Calculated properties

a free-standing (112) film of 6 cation layers cut from anatase (I41/amd) TiO2 (with 1 NH3 taken up on each face per 29 Å² cell) was studied in r2SCAN on r2SCAN+rVV10 geometries (remark: not checked against measurements; these methods wrongly put other TiO2 phases below rutile), where its energy relative to bulk rutile (P42/mnm) and isolated NH₃ at 0 K equals 45.7 meV per cation and its parent-crystal energy referenced to the bulk P42/mnm rutile phase equals -42.5 meV per cation.
anatase TiO2 with 2 Sc for Ti and 1 W for Ti in 8 formula units (lowest arrangement found, stress-free, space group Cm) was studied in r2SCAN+rVV10 (remark: not checked against measurements), where its ⟨Ti–X⟩ bond length equals 1.948 angstrom, its ECoN(Ti) equals 5.8, its ⟨Sc–X⟩ bond length equals 2.064 angstrom, its ECoN(Sc) equals 5.9, its ⟨W–X⟩ bond length equals 1.904 angstrom and its ECoN(W) equals 5.8.
Within transition-state theory on r2SCAN+rVV10, the reaction MoO2Cl2 → MoO2Cl* + Cl* at a full inhibitor layer of acetic acid (bound by AcOH + OH* → C2H3O2* + H2O; 5.7 per nm²) on wurtzite-structure (B4) CoO(0001) with 5.7 bridging OH per nm², standing in for the native oxide of cobalt (10 Pa gas pressure, 1.40 nm² cell) (remark: not checked against measurements; from a constrained structure, not a true saddle; its electronic state is in doubt; other bonds change too; the product can fall back, so it assumes a further step that takes 1 s; with estimated vibrations) is found to have a base-10 logarithm of the per-site net rate in s⁻¹ at 250 °C, assuming no competing reactions of -15.5, a base-10 logarithm of the per-site net rate in s⁻¹ at 400 °C, assuming no competing reactions of -14.9 and a base-10 logarithm of the per-site net rate in s⁻¹ at 550 °C, assuming no competing reactions of -14.6.
H_i in amorphous Ga₂O₃ (EF at the CBM, referenced to ½H₂) was studied in HISS (remark: a learned potential made the glass; the activation energy is too high, to judge by measurements), where its spread (σ) between samples of the lowest formation energy plus long-range migration barrier, charge +1 equals 0.12 eV.
Within ωB97M-V//ωB97X-D3(BJ), gaseous MeOCH2CH2OMe (name: 1,2-dimethoxyethane) is found to have an O 2p component of the MO emptied upon vertical ionization of 72 %, a H 1s component of the MO emptied upon vertical ionization of 20 %, a C 2p component of the MO emptied upon vertical ionization of 7 % and a √⟨r²⟩ of the orbital emptied upon vertical ionization of 2.2 angstrom.
The reaction triazole → C2H2N3* + H* (by N-H scission; triazole = 1,2,4-triazole) on pristine Cu(111) (10 Pa gas pressure, 0.88 nm² cell) was studied in transition-state theory on r2SCAN+rVV10 (remark: this method missed its lab check on sticking probabilities), where its activation energy for reaction out of the adsorbed state from the Arrhenius equation at 250 °C equals 0.79 eV, its log10(A / s⁻¹) for the reaction from the adsorbed state at 250 °C equals 13.0, its log10 of the forward rate constant from the adsorbed state (s⁻¹) at 250 °C equals 5.4, its log10 of the rate constant of the reverse reaction in s⁻¹ at 250 °C equals 1.8 and its log10 of the probability of reaction per gas-surface collision at 250 °C equals -2.9.
Within r2SCAN + harmonic transition-state theory, an unsaturated Si bond (backing atoms Ge, Ge, Si) in the vicinity of the boundary between HfO₂/SiO₂ and Si₀.₇₅Ge₀.₂₅(001) constrained to the Si in-plane lattice parameter (0.6 Å into the Si0.75Ge0.25 from interface 4, the lower (001) face of Si0.75Ge0.25 against SiO2, total charge 0, reaction: Si• + NH3 → Si-NH2 + H) (remark: one path at one site in one model; the bonds that change differ from those named; the released atom ends up bonded, not free; only H's modes are counted; no tunnelling; not checked against measurements) is found to have a hydrogen/deuterium rate ratio of the forward reaction at 125 °C of 7.1, a hydrogen/deuterium rate ratio of the forward reaction at 400 °C of 3.1, a kH/kD for the reverse reaction at 125 °C of 1.9 and a kH/kD for the reverse reaction at 400 °C of 1.6.
H–O bond cleavage in OH* to form H* and O* on Ni-terminated δ-Ni₂Si(100) (axis convention b < a < c) was studied in optB88-vdW//rev-vdW-DF2 (remark: the same calculation in rev-vdW-DF2 missed its lab check), where its energy barrier for the surface reaction from the adsorbed initial state equals 1.24 eV.
Within ωB97M-V//ωB97X-D3(BJ), the gas-phase dissociation MoO2(OiPr)⁻ → MoO2 + OiPr⁻ (remark: not checked against measurements) is found to have a D(0 K) of 4.68 eV.
the gas-phase dissociative ionization e⁻ + BBr3(SMe2) → BBr2(SMe2)⁺ + Br + 2 e⁻ was studied in PBE0-D3(BJ)//ωB97X-D3(BJ) (remark: not checked against measurements), where its thermochemical threshold Eth(0 K) equals 9.59 eV.
Within DD-PBE0 on r2SCAN geometries, an extra Na atom in hydrogenated amorphous silicon, with 10% H (charge +1, mean over cells) (remark: not checked against measurements; a learned potential made the glass; a saddle is unconfirmed) is found to have a barrier to diffuse 10 Å from its lowest-energy site of 1.85 eV.
MoH((CH3)3CN)2Cl adsorbed on Mo(110) was studied in rev-vdW-DF2 (remark: a ligand is bound by another atom than usual), where its q_ads (Bader) equals -2.21 e, its work function change upon adsorption at one adsorbate per 1.75 nm² equals -1.00 eV and its highest harmonic wavenumber of the adsorbate equals 3009 cm⁻¹.
Within DD-PBE0 on r2SCAN geometries, an extra Ba atom in amorphous Al2O3 (charge +2, mean over cells) (remark: not checked against measurements; a learned potential made the glass; a lower path may be missing) is found to have a barrier to diffuse 10 Å from its lowest-energy site of 5.46 eV.
an unsupported 6-cation-layer Hf₀.₅Zr₀.₅O₂ (010) slab cleaved from the monoclinic P21/c phase (1 × (2 N replacing 3 O) per 27 Å² on each of the two faces, Hf planes alternating with Zr planes) was studied in r2SCAN+rVV10 (remark: not checked against measurements), where its E_surf (mean of both faces, relative to the crystal and free NH3 and H2O at 0 K) equals 5.38 J/m^2, its energy above the monoclinic bulk (space group P21/c), with NH₃ and H₂O referenced to the free molecules at 0 K equals 1488.0 meV per cation, its substitution energy relative to the bare film per 3 O replaced with 2 N, with NH₃ as reactant and H₂O as product (negative if favourable) equals 6.130 eV, its magnitude of the vacuum-level step across the film equals 2.08 eV and its change in ionization potential relative to the bare film (from the bulk VBM, averaged over both surfaces) equals -1.01 eV.
Within r2SCAN+rVV10, acetone adsorbed on bare Ru(0001) (coverage 0.99 per nm², intact) is found to have a deformation energy of the surface of 0.15 eV, an adsorbate deformation energy of 1.70 eV, an interaction energy (E_int) of the distorted fragments, adsorbate and surface of -3.14 eV and a nonlocal dispersion component of E_ads of -0.48 eV.
A free-standing 1.79 nm thick (100) film of Al (space group Fm-3m) (9 atomic layers, 300 K, current along [001]) was studied in RPBE on rescaled r2SCAN geometries (remark: not checked against measurements), where its Sharvin conductance per unit width with EF shifted by -0.2 eV equals 31.7 G₀/nm, its Sharvin conductance per unit width with EF shifted by -0.1 eV equals 32.3 G₀/nm, its Sharvin conductance per unit width with EF shifted by +0.1 eV equals 34.8 G₀/nm and its Sharvin conductance per unit width with EF shifted by +0.2 eV equals 35.6 G₀/nm.
Within PBE0-D3(BJ)/SMD//B3LYP-D4, hydrolytic cleavage of the tantalum–oxygen bond of the Ta₂O₅ model compound TaO(OH)₂-OTaO(OH)₂ facilitated by aqueous NH₃ (hydrolytic pathway, 1 M etchant, 3 added explicit waters) (remark: this method missed its lab check; in ωB97M-V/SMD it lies below a neighboring minimum, so is no barrier from that side; includes the metal's uptake of water; the metal may hold too few waters; forms with a further bridge, which can be much lower, were left out) is found to have a free energy barrier to Ta–O bond breaking measured from the isolated reactants at 25 °C of -21.4 kJ/mol.
W(CH) on the (110) surface of tungsten was studied in rev-vdW-DF2, where its q_ads (Bader) equals -0.91 e, its work function change upon adsorption at one adsorbate per 1.14 nm² equals -0.56 eV and its highest harmonic wavenumber of the adsorbate equals 2901 cm⁻¹.
Within PBEsol ΔSCF on HSE06 geometries, an O atom (bonded to 4 Al at 1.78 to 2.28 Å; 3.1 Å into the amorphous Al2O3 from the interface) in a stack of Al₂O₃ on the In-terminated (001) face of InAs (remark: atoms' shifts narrowly missed their lab check; one small model of the interface) is found to have an O 1s XPS peak shift towards higher binding energy from the average position inside the amorphous Al₂O₃ of -0.50 eV, an O 1s binding energy shift without final-state screening, measured from the average line inside the amorphous Al₂O₃ of -0.31 eV and a final-state part of the O 1s CLS (vs. a-Al₂O₃ interior mean) of -0.19 eV.
Within HSE06-D3(BJ)//r2SCAN+rVV10, the reaction Zn(py)* + pyridine(g) → Zn(py)2* (py = pyridine) at a top Zn atom (originally bonded to 4 F and 1 O) on fluorinated wurtzite ZnO (101̄0) surface with an F coverage of 11.9 nm⁻² (surface unit cell of 1.34 nm²) (remark: not checked against measurements; a state may be metastable; the surface is metastable, as it has a lower form) is found to have a reaction energy of the ligand's uptake of -1.54 eV.
Within a collision-limit estimate on ωB97M(2)//PBE0-D3(BJ), the gas-phase reaction BiCl2Br → BiCl2 + Br (remark: not checked against measurements) is found to have a log10(k∞,max/s⁻¹) at 200 °C of -11.1, a log10(k∞,max/s⁻¹) at 300 °C of -6.3 and a log10(k∞,max/s⁻¹) at 400 °C of -2.9.
HfO₂ (polar orthorhombic Pca2₁) doped with Ba on 3.12% of the cation sublattice and charge-balanced by vacancies on 1.56% of O sites (biaxially strained (+3%) (111) film, one Hf₃₁BaO₆₃ special quasi-random supercell, monodomain state, direction 1 the long axis and direction 3 the polar axis, with P measured from fluorite) was studied in r2SCAN+rVV10 (remark: not checked against measurements), where its C44 equals 78 GPa, its C55 equals 45 GPa and its C66 equals 93 GPa.
Within LDA, rock salt-type ZnO:Ca (4.17% of cations) (fully relaxed, single Zn₄₆Ca₂O₄₈ SQS) (remark: not checked against measurements) is found to have an a-axis length of 4.233 angstrom.
a H₂ surface species on tetragonal MoSi₂(110) with Mo and Si in the outermost layer was studied in rev-vdW-DF2, where its shortest H-Mo distance (adsorbate H, surface Mo) equals 1.90 angstrom and its d(H–H) in the adsorbate equals 0.85 angstrom.
An O atom (bonded to 2 Ga and 1 Zn; 3.14 Å from the defect) at an O vacancy holding one H (charge -1; as H on metal; the missing O was bonded to 2 In, 1 Ga and 1 Zn; nearest metals Zn at 1.8 Å, Ga at 1.9 Å, In at 2.0 Å, In at 2.6 Å and In at 3.8 Å) in amorphous InGaZnO4 of low density (5.24 g/cm³) was studied in r2SCAN (remark: not checked against measurements; a learned potential made the glass; it may ionize in a larger cell; metals trap two of the electrons, and in HSE06 such forms are almost never as stable as charge +1; without the cell's charged background, about 0.2 eV higher per unit of positive charge; with the core hole its sign may differ), where its ΔEB(O 1s, initial state) with respect to the pristine-film O average equals -0.01 eV and its defect-induced initial-state shift in the O 1s binding energy of the same atom equals -0.19 eV.
the gas-phase ion-pair formation e⁻ + Rh(hfac)(C2H4) → Rh(C2H4)⁺ + hfac⁻ + e⁻ (hfac: hexafluoroacetylacetonato) was studied in B2GP-PLYP-D3(BJ)//ωB97X-D3(BJ) (remark: not checked against measurements), where its thermochemical threshold Eth(0 K) equals 6.95 eV.
Within rev-vdW-DF2, Ti(CH3)Cp adsorbed on N/Ti-terminated TiN(100) (remark: this method missed its lab check) is found to have an energy of formation from Ti(s), CH₄(g) and H₂(g) of 4.66 eV.
Within r2SCAN with HSE06 band edges, Y_Ga in gallium mononitride is found to have a sole stable charge state of 0.00 e.
Within HSE06 on r2SCAN geometries, an O atom (bonded to 4 In; to 3 In without the defect; 3.57 Å from the defect) at an O vacancy holding two H (charge +2; as one H on metal and a hydroxyl; the missing O was bonded to 3 In and 1 Ga; nearest metals Ga at 1.8 Å, In at 2.3 Å, In at 2.3 Å, In at 2.3 Å and In at 3.5 Å) in amorphous mixed oxide of indium, gallium and zinc in the atomic proportions 5:1:3 (remark: such values missed their lab check; a learned potential made the glass) is found to have an oxygen-17 quadrupolar coupling C_Q of 4.21 MHz.
Within harmonic transition-state theory on r2SCAN+rVV10//rev-vdW-DF2, H loss from AlH(CH₃)₂F* to give Al(CH₃)₂F* and H* on the Al-terminated (100) facet of RuAl already carrying 13.0 F adatoms per nm² (1.07 nm² surface supercell) (remark: the same calculation in rev-vdW-DF2 missed its lab check on clean surfaces' barriers; the layer rearranges into a higher form than its reference, and a lower one may exist; an adsorbed state may be short-lived; the surface itself rearranges; no saddle, and the path may rise further) is found to have a log10 of the backward rate constant in site⁻¹ s⁻¹ at 300 °C and unit coverages of 8.3.
O-vacancy defect near the interface between Al₂O₃ and GaN(0001) (interface 2, GaN (0001̄) (N face)/amorphous Al₂O₃, d = 4.7 Å into the Al₂O₃, site bonded to 3 Al atoms) was studied in HISS (remark: one site in one model; shallow levels aren't counted; includes a wider rearrangement of the stack; a lower structure may be missing), where its lowest-energy charge state with the Fermi level at the GaN valence band edge equals 2 e and its stable charge state for the Fermi level at the GaN conduction band minimum equals 0.00 e.
Within CCSD(T)//ωB97X-D3(BJ), the ionizing electron–Te(SiH₃)Cl collision in the gas phase that yields the TeCl cation, a neutral SiH₃ fragment and 2 free electrons (remark: not checked against measurements) is found to have a thermochemical threshold Eth(0 K) of 11.33 eV.